interstitial H near the interface of SiO2 on Si0.75Ge0.25(001) strained to Si, 5.6 Å into the amorphous SiO2 from interface 1, bonded to 1 O at charge +1, bonded to 1 Si at charge -1; HSE (remark: one site in one model; one charge is only metastable; this method missed its lab check); transition level above valence band of Si0.75Ge0.25 (+1/0): 1.36 eV; transition level below conduction band of Si0.75Ge0.25 (+1/0): -0.44 eV; transition level above valence band of amorphous SiO2 (+1/0): 5.43 eV; transition level below conduction band of amorphous SiO2 (+1/0): 2.04 eV